Simulation summary

Within DFT-PBEsol, the (10-10) surface of ZrNi2Sn in P63/mmc (7.3 Å film) is found to have a surface energy γ of 2.29 J/m^2. orthorhombic Hf2ZrCoCu2Al3(0 1 0) in Amm2, #38 (16.7 Å thick) was studied in HSE12s (remark: doubtful: it includes the strain energy of another functional's geometry), where its surface energy γ equals 2.02 J/m^2. orthorhombic CaLa2Ni2(1 1 0) in Cmmm, #65 (12.1 Å thick) was studied in MS-PBEl (remark: doubtful: it includes the strain energy of another functional's geometry), where its surface energy γ equals 0.83 J/m^2. Within DFT-PBEsol, the (100) surface of KNaSmTaO5 in P4/nmm (5.7 Å film) is found to have a surface energy γ of 0.76 J/m^2. orthorhombic InSn5(0 1 0) in Cmmm, #65 (21.6 Å thick) was studied in DFT-HSE06 (remark: doubtful: it includes the strain energy of another functional's geometry), where its surface energy γ equals 0.45 J/m^2. orthorhombic Pb2CdTe3(0 0 1) in Immm, #71 (6.6 Å thick) was studied in DFT-r2SCAN, where its surface energy γ equals 0.50 J/m^2. Within r2SCAN+SOC, orthorhombic CaIrInGa2Al(0 0 1) in Pmma, #51 (21.3 Å thick) is found to have a surface energy γ of 1.07 J/m^2. monoclinic Mg2GaAl2(0 0 1) in P2/m, #10 (13.8 Å thick) was studied in vdW-DF (remark: doubtful: it includes the strain energy of another functional's geometry), where its surface energy γ equals 0.77 J/m^2. Within HSE12, tetragonal RuRh4Al5(1 1 0) in P4/mmm, #123 (6.3 Å thick) (remark: doubtful: it includes the strain energy of another functional's geometry) is found to have a surface energy γ of 2.35 J/m^2. Within SevenNet-l3i5 (machine-learned potential), the (100) surface of BaSr8Ca4 in I4/m (7.4 Å film) is found to have a surface energy γ of 0.17 J/m^2. rhombohedral Zr3C2(11-20) in R-3m, #166 (5.0 Å thick) was studied in SevenNet-l3i5 (machine-learned potential), where its surface energy γ equals 2.22 J/m^2. alpha-RuP4(0 1 0) (9.3 Å thick) was studied in DFT-HSE06, where its surface energy γ equals 1.95 J/m^2. Within PET-OMat-S+D3(BJ) (machine-learned potential), rhombohedral NdOF(0001) in R-3m, #166 (19.5 Å thick) is found to have a surface energy γ of 1.15 J/m^2. Within MACE-MPA-0 (machine-learned potential), monoclinic CoNi2(0 1 0) in C2/c, #15 (11.0 Å thick) is found to have a surface energy γ of 2.69 J/m^2. The (100) surface of HfRuSi in Pnma (15.9 Å film) was studied in DFT-r2SCAN, where its surface energy γ equals 2.80 J/m^2. The (110) surface of Sr2MgAu in P4/mmm (8.1 Å film) was studied in DFT (LDA) (remark: doubtful: it includes the strain energy of another functional's geometry), where its surface energy γ equals 0.62 J/m^2.